Computed values

Crystal, Space group, Method, Result
Pd2Nb, #71, r²SCAN, DOS within ~0.2 eV of EF 0.589 states/eV per atom; average vF 5.710 10⁵ m/s; intraband plasma frequency ωp (isotropic average) 5.996 eV; directionally averaged resistivity–mean free path product 8.499 10⁻¹⁶ Ω m²
A15 vanadium-gallium, -, rSCAN, DOS within ~0.2 eV of EF 1.718 states/eV per atom